Simulation summary

cesium manganese selenide Cs2MnSe2 (Ibam) by r2SCAN meta-GGA → largest atomic moment 4.23 μB, magnetisation 0.00 T, lead of parallel spins over the best other order -115 meV per magnetic atom
pyrophanite (MnTiO3) (R-3) by r2SCAN+U+rVV10 → largest atomic moment 4.14 μB, magnetisation 0.00 T, lead of parallel spins over the best other order -29 meV per magnetic atom [lab value: ordered moment = 4.55 μB (I, for Mn, neutron diffraction)]